compound	symmetry	theory	volume [Å³ per atom]
tetragonal Bi2LuY	#123	PET-OMat-S (machine-learned potential)	31.2
Ni3O4	Cmmm	PET-OMAD-S (machine-learned potential)	9.3
rhombohedral Al3GaSc2	#166	HSE03	17.9
tetragonal InCs2Cl5	#123	HSE06	37.3